First-principles data

formula; case; theory; remark; result
NH₂-functionalized (101) face of α-cristobalite SiO₂ (4.9 groups/nm²); band of the scissor of NH2 bonded to Si (7 modes per cell) at the reacting site before the step N-H* + HfCl4 → N-HfCl3* + HCl, 1.6 nm² supercell; DFT (PBEsol); "not checked against measurements; one of several forms of this termination"; infrared intensity (per cell, field normal to the surface) 140 km/mol
(2×1) reconstruction of clean Si(001); "band of the bend of SiH bonded to C and two Si (mixed with the skeletal bend at C bonded to four Si; antisymmetric Si-C stretch of C bonded to four Si; the lower in wavenumber of 2 such; 2 modes per cell) at the reacting site after the step SiH2Cl2(g) → SiHCl2* + H* (at the two atoms of one dimer (bare Si and bare C)), 2.4 nm² supercell"; DFT (PBEsol); "not checked against measurements; the product may have lower forms; less sure, as it couples to atoms that were held; rough, from few k-points"; infrared intensity (per cell, summed over both in-plane directions) 1100 km/mol